First-principles data

Task: estimate the transition-state theory on rev-vdW-DF2//r²SCAN+rVV10 result for the reaction N-H* + Hf(OtBu)4 → N-Hf(OtBu)3* + tBuOH (Hf(OtBu)4 = tetrakis(tert-butoxo)hafnium) at a full inhibitor layer of acetylacetone (enol) (bound by Hacac + NH2* → C5H7O2* + NH3; 3.4 per nm²), less one molecule per cell, on amorphous Si3N4 with surface densities of 4.3 NH2 and 4.3 NH per nm² (1.16 nm² slab cell, gas phase at 10 Pa) (remark: not checked against measurements; a higher saddle may lie on the way; crowded by its periodic images; its edge-sharing tetrahedra may be unusually reactive; one patch of a glass that a learned potential made; the slab has a lower form; with estimated vibrations).
Answer: Arrhenius activation energy of the reaction from the adsorbed state (250 °C) 4.15 eV and log10 of the rate constant of the reaction from the adsorbed state in s⁻¹ (250 °C) -26.9

Task: estimate the HSE06 (partly with r²SCAN force constants) + T-matrix and Boltzmann transport result for Na on Si's site in 4H-SiC (space group P63mc) (4H polytype, quasi-cubic (k) Si site, charge -3, no free-carrier scattering, 1e20 defects/cm³, averaged over directions) (remark: the same calculation in r2SCAN missed its lab check on dopants that give free carriers; from a small supercell, whose images affect the defect strongly).
Answer: lattice thermal conductivity at 300 K (with only the defect's mass change) 459 W/(m K)

Task: estimate the PBE0-D3(BJ)//ωB97X-D3(BJ) result for the gas-phase dissociative ionization e⁻ + PtCl → Pt⁺ + Cl + 2 e⁻ (remark: not checked against measurements).
Answer: thermochemical threshold energy at 0 K 12.33 eV

Q: What does DFT (r2SCAN) give for an O atom (bonded to 1 In, 2 Ga and 1 Zn; 3.29 Å from the defect) at interstitial H (charge -1; as a hydroxyl; nearest metals Ga at 2.6 Å, In at 2.6 Å, Ga at 2.6 Å, In at 2.7 Å and Ga at 3.1 Å) in amorphous oxide with a metal composition of In:Ga:Zn = 2:2:1 (remark: not checked against measurements; a learned potential made the glass; it may ionize in a larger cell; metals trap two of the electrons, and in HSE06 such forms are almost never as stable as charge +1; without the cell's charged background, about 0.2 eV higher per unit of positive charge; with the core hole its sign may differ)?
A: The initial-state O 1s binding-energy shift (relative to its element's mean in the defect-free film) is 0.43 eV and the initial-state O 1s binding-energy shift (relative to the same atom without the defect) is 0.35 eV.

Q: What does DFT (r2SCAN) give for a Ga atom (bonded to 4 O; 3.14 Å from the defect) at an O vacancy (charge 0; the missing O was bonded to 2 Ga and 1 Zn; nearest metals Ga at 1.3 Å, Zn at 1.9 Å, Ga at 2.5 Å, Ga at 3.1 Å and Zn at 3.4 Å) in InGaZnO4 in the amorphous state (remark: such values missed their lab check; a learned potential made the glass; the sign means little, as η is near 1)?
A: The quadrupole coupling C_Q of ⁷¹Ga is 17.5 MHz and the field-gradient asymmetry η is 0.93.

Task: estimate the r²SCAN+rVV10 result for initially clean w-ZnO(10-10) after exchanging 3.0 O per nm² for 2 Br each (simulation cell with a 1.34 nm² cross-section parallel to the surface) (remark: a rebuilt layer, which a real surface needn't reach; from a provisional projection).
Answer: mean ICOHP of the intact back bonds to O before the modification (surface Zn bonded to 1 Br of the added atoms) -2.17 eV and mean ICOHP of the intact back bonds to O after the modification (surface Zn bonded to 1 Br of the added atoms) -2.13 eV

Q: What does PW6B95-D3(BJ)//ωB97X-D3(BJ) give for an intermediate of the gas-phase ligand exchange In(CH3)3 + AlH3 → InH(CH3)2 + AlH2(CH3) (singlet, with both the old and the new bonds) (remark: not checked against measurements)?
A: The enthalpy at 298 K relative to the separated reactants is -110.2 kJ/mol.

Q: What does r²SCAN+rVV10//rev-vdW-DF2 give for the reaction CH3C(O)2CC(CH)O* → CH3C(O)O* + CHC(C)O* on Ru(10-15) (remark: not checked against measurements)?
A: The reaction energy (each species adsorbed separately) is -1.06 eV.

Task: estimate the transition-state theory on r²SCAN+rVV10 result for the reaction SiH3Cl(g) → SiH3* + Cl* (dissociative adsorption) at two bonded surface atoms (bare Ge and bare Ge) on Ge(110) surface with its remaining dangling bonds terminated by H (cell cross-section 1.36 nm² parallel to the surface) (remark: this method missed its lab check on barriers).
Answer: log10 of the rate of crossing the barrier in s⁻¹ (from the gas at 1 Torr, per free site, 300 °C) 0.3, log10 of the rate of crossing the barrier in s⁻¹ (from the gas at 1 Torr, per free site, 400 °C) 0.5, log10 of the rate of crossing the barrier in s⁻¹ (from the gas at 1 Torr, per free site, 500 °C) 0.7, log10 of the rate constant of crossing the barrier in s⁻¹ (from the adsorbed state, 300 °C) 7.6, log10 of the rate constant of crossing the barrier in s⁻¹ (from the adsorbed state, 400 °C) 8.2 and log10 of the rate constant of crossing the barrier in s⁻¹ (from the adsorbed state, 500 °C) 8.6

Task: estimate the RPBE//rev-vdW-DF2 result for CNH(ads) → CN(ads) + H(ads) on the Cu(111) surface.
Answer: activation barrier from the adsorbed reactant 1.07 eV

Q: What does rev-vdW-DF2 give for the band of the bend of CH bonded to two C (mixed with the bend of OH bonded to two Hf; the 8th highest in wavenumber of 9 such; one mode per cell) at the reacting site after the step OH* + aniline → NHPh* + H2O on hydroxylated (-111)-oriented monoclinic HfO2 surface with 2.3 × 10¹⁴ terminal and 2.3 × 10¹⁴ bridging OH per cm² (cell covering 1.3 square nanometres) (remark: not checked against measurements; the product may have lower forms)?
A: The infrared intensity (per cell, field normal to the surface) is 3.1 km/mol.

Q: What does DFT (PBEsol) give for a Ni_Si center in Nb1 Si2 (space group P6_222, no. 180) (remark: not checked against measurements)?
A: The formation energy relative to that of Ni's most stable site (extreme Nb-rich limit, where a native defect costs no energy) is 0.00 eV, the formation energy relative to that of Ni's most stable site (extreme Si-rich limit, where a native defect costs no energy) is 3.06 eV and the formation energy relative to that of Ni's most stable site (chemical potentials midway between their two extremes) is 0.00 eV.

Task: estimate the LC-ωPBE-D3(BJ)/SMD//B3LYP-D4 result for the ethylenediamine-mediated aqueous-phase reaction of H2O with the silicon cluster model Si(OH)3-SiH3 that breaks the Si–Si bond (3 extra explicit H2O, [etchant] = 1 M, associative alternative to the lowest pathway found) (remark: this method missed its lab check).
Answer: Gibbs energy barrier at 25 °C (largest rise from the reactants or any minimum reached first) 59.6 kJ/mol

Q: What does DFT (r2SCAN) give for an O atom (bonded to 3 In; to 4 In without the defect; 3.77 Å from the defect) at interstitial H (charge -1; as a hydroxyl; nearest metals In at 2.6 Å, In at 2.6 Å, In at 2.6 Å, In at 2.8 Å and In at 3.1 Å) in a-InGaO (In:Ga = 3:1) (remark: not checked against measurements; a learned potential made the glass; it may ionize in a larger cell; metals trap two of the electrons, and in HSE06 such forms are almost never as stable as charge +1; includes a lasting rearrangement of the glass; without the cell's charged background, about 0.2 eV higher per unit of positive charge; with the core hole its sign may differ)?
A: The initial-state O 1s binding-energy shift (relative to its element's mean in the defect-free film) is -0.01 eV and the initial-state O 1s binding-energy shift (relative to the same atom without the defect) is -0.42 eV.

Q: What does transition-state theory on optB88-vdW//r²SCAN+rVV10 give for (cyclopentadienyl)tris(dimethylamido)hafnium adsorbed on a-TiO2 with a surface OH coverage of 4.1 per nm² (cell footprint 1.46 nm²) (remark: not checked against measurements; one patch of a glass that a learned potential made; the adsorbed molecule has a nearly broken bond)?
A: The Arrhenius activation energy of molecular desorption (250 °C) is 1.69 eV, the log10 of the rate constant of molecular desorption in s⁻¹ (150 °C) is 1.9, the log10 of the rate constant of molecular desorption in s⁻¹ (250 °C) is 5.8, the log10 of the rate constant of molecular desorption in s⁻¹ (350 °C) is 8.4 and the log10 of the rate constant of molecular desorption in s⁻¹ (450 °C) is 10.2.

Task: estimate the HSE06-D3(BJ)//r²SCAN+rVV10 with a ωB97M-V cluster correction result for the reaction Si2H6(g) → SiH3* + SiH3* (dissociative adsorption) at two bonded surface atoms (bare Ge and bare Ge) on Si(110) surface with its remaining dangling bonds terminated by H (cell cross-section 1.25 nm² parallel to the surface) (remark: not checked against measurements).
Answer: adsorption energy before reaction (negative if bound) -0.50 eV and reaction energy (from the separated reactants to the product) -2.27 eV

Q: What does PBE0-D3(BJ) on r²SCAN+rVV10 geometries give for the reaction Si-O + NH3 → Si-NH2 + H-O of one molecule with one Si-O bond in SiO2 in the amorphous state (site selected as typical, Si–O distance 1.61 Å, first shell of 4 O for the attacked Si and 2 Si for the leaving O, Si–O–Si = 158°) (remark: barely checked against measurements; a learned potential made the glass; probably about 0.2 eV too low, to judge by coupled cluster on molecules)?
A: The transition-state energy (relative to the free gas and the empty glass) is 1.73 eV.

Q: What does DD-RSH-CAM give for a Cl_O center in rock salt MgO?
A: The distance from the Cl atom to its nearest neighbour, Mg (charge +1) is 2.32 Å and the displacement of the Cl atom from the lattice site (charge +1) is 0.00 Å.

Task: estimate the ωB97M-V//ωB97X-D3(BJ) result for the fragmentation of gaseous MoOCl(NH2) into MoOCl and NH2⁻ upon electron capture (remark: not checked against measurements; a ground state's spin is unsure).
Answer: thermochemical threshold energy at 0 K 3.06 eV

Task: estimate the r²SCAN + T-matrix and Boltzmann transport result for a Si_N center in 2H-AlN (q = -1, defect density 1×10²⁰ cm⁻³, without phonon-carrier scattering, orientational average) (remark: this method missed its lab check on dopants that give free carriers; the defect's scattering is probably a little low; the change in the bonds probably reaches beyond the atoms calculated).
Answer: lattice thermal conductivity at 300 K (free paths limited by boundaries to 20 nm) 26.7 W/(m K), lattice thermal conductivity at 300 K (free paths limited by boundaries to 100 nm) 52.7 W/(m K) and lattice thermal conductivity at 300 K (free paths limited by boundaries to 1000 nm) 87.3 W/(m K)

Task: estimate the DFT (r2SCAN) result for wurtzite-structure ZnO containing 4.17 at.% lithium and 4.17 at.% gallium relative to total cations (fully relaxed, single Zn44Li2Ga2O48 SQS) (remark: not checked against measurements).
Answer: static permittivity perpendicular to c (at fixed strain) 8.74 and static permittivity along c (at fixed strain) 9.61

Task: estimate the r²SCAN+rVV10//rev-vdW-DF2 result for the reaction H2* → 2 H* on Al/Ir-terminated IrAl(110) (remark: not checked against measurements).
Answer: reaction energy (each species adsorbed separately) -1.43 eV

Task: estimate the r²SCAN + transition-state theory with a kT/h prefactor result for a Si dangling bond (backed by two Si and one Ge, a model of the Pb1 centre) near the interface of SiO2 on Si0.75Ge0.25(001) pseudomorphic to Si (1.0 Å into the Si0.75Ge0.25 from interface 1, total charge 0, reaction: Si• + HF → Si-F + H) (remark: one path at one site in one model; a route with other bond changes is lower; an end point may not be fully relaxed; more than one step, with one saddle converged; not checked against measurements).
Answer: log10 of the zero-point-corrected reverse rate per second (at 125 °C) -1.7 and log10 of the zero-point-corrected reverse rate per second (at 400 °C) 4.5

Q: What does PBE0-D3(BJ)//ωB97X-D3(BJ) give for H atom loss from gaseous FeH2(CO)2 to form FeH(CO)2 (remark: not checked against measurements; a ground state's spin is unsure)?
A: The bond dissociation energy at 0 K is 2.45 eV.